According to DFT-r2SCAN, TiRhPdIn [F-43m] has an electrons per atom (filled shells, Ti 3d) of 2.7, a band centre from the Fermi level (filled shells, Ti 3d) of -2.41 eV, an electrons per atom (filled shells, Rh 4d) of 8.4, a band centre from the Fermi level (filled shells, Rh 4d) of -2.76 eV, an electrons per atom (filled shells, Pd 4d) of 9.3 and a band centre from the Fermi level (filled shells, Pd 4d) of -3.79 eV.

At the DFT-HSE06 level, MgV4O8F4 [P1] shows a calculated least direct gap of 2.46 eV.